Calculated properties

Formula & Case & Method & Length of its Si-Si bond to the surface (before the kick) [Å] & Mean Si-H bond length within the group before the kick [Å] & Q$_{Bader}$(group) before recoil [e] \\
\hline
initially bare Si(111), with adatoms and rest atoms (2×2), then modified (added H: 15.6 per nm²) & recoil ejection of SiH3 from the surface, whole SiH$_3$ group kicked along the outward surface normal, 1 Si–Si bond to the surface, group's Si atom 0.73 Å below the topmost atom, 1.54 nm² cell, 0 K & r2SCAN & 2.35 & 1.49 & 0.00 \\